Calculated properties

a single W adatom on the Si-terminated C11b WSi2(112) surface (as-cleaved surface cell kept, top atoms shifted to the lowest minimum found) was studied in RPBE + transition-state theory with r2SCAN vibrations (remark: the same calculation in r2SCAN missed its lab check on pure metals' adatoms; its lowest form is W on Si's site plus Si adatom; a lower path may exist; may depend on the cell's size; uses lower magnetic states in which it wasn't relaxed; this form of the face wouldn't be stable in equilibrium; may not be converged with the cell's size), where its log10 of the surface mass-transport diffusivity δD in cm³/s at 100 °C (along [11-1], stoichiometric crystal) equals -55.8, its log10 of the surface mass-transport diffusivity δD in cm³/s at 300 °C (along [11-1], stoichiometric crystal) equals -38.9 and its log10 of the surface mass-transport diffusivity δD in cm³/s at 400 °C (along [11-1], stoichiometric crystal) equals -34.2.